Simulation summary

[DFT (LDA)] CuAlO2 (P4/mmm): mean density of states in a window of roughly ±0.2 eV centred on EF = 0.248 states/eV per atom, Fermi velocity averaged over the Fermi surface = 1.816 10⁵ m/s